First-principles data

copper iron titanium oxide (CuFe3Ti4O12) [Im-3]
functional: r2SCAN+U
volume: 10.3 Å³/atom

sodium copper hafnium selenide (NaCu3HfSe4) [P-43m]
functional: r²SCAN
density: 5.56 g/cm³
energy above competing phases: 85 meV/atom
cohesive energy: 4.04 eV/atom

cesium barium sulfide (Cs2BaS2) [Ibam]
functional: HSE06
theoretical band gap: 3.06 eV

Ba2MnOF5 [Cmmm]
functional: r2SCAN+U
density: 5.54 g/cm³
energy above competing phases: 158 meV/atom

cubic perovskite RbMgF3 [Pm-3m]
functional: r²SCAN
density: 4.14 g/cm³
energy above competing phases: -17 meV/atom
cohesive energy: 4.56 eV/atom

TaSbIF7 [P21]
functional: HSE06
theoretical least direct gap: 4.42 eV

tantalum tungsten platinum selenide (Ta11W3Pt2Se2) [P4mm], compare: mixture
functional: PBE against the same mixture
energy in PBE above the mixture of its competing phases: 49 meV per atom

lithium manganese oxide (Li2MnO2) [I212121]
functional: HSE06
theoretical band gap: 3.57 eV

Mg2CO4 [Fd-3m]
functional: r²SCAN
formation energy: -1.88 eV/atom

Sr3PbN [Pm-3m]
functional: PBE
magnetic moment: 0.00 μB/atom

lithium thallium lanthanum oxide (Li2TlLaO4) [I-42m]
functional: a search for the first decomposition (r2SCAN), in part estimated by learned potentials
mass that the first step gives off as O2: 1.5 %

calcium carbide (CaC3) [R-3m]
functional: r2SCAN+rVV10
formation energy: -0.06 eV/atom